Simulation summary

Compound	Space group	Case	Method	Remark	Energy of substitution [eV]
RbKAgP	Amm2	Sr substituting for Rb, 1 in 8	DFT (PBEsol)	doubtful	-0.1
Sr3InCrO6	R-3c	Tl at the In position, substituted fraction x = 1/4	r2SCAN+rVV10	not the ground state	2.5
Cd7STe6	R3m	Al at the Cd position (site 5 of 7), substituted fraction x = 1/21	PBEsol+D3(BJ)	doubtful: it includes the strain energy of another functional's geometry	0.3
In4AlP4As	Imm2	Zn at the In position (site 3 of 4), substituted fraction x = 1/12	DFT (PBEsol)	-	0.6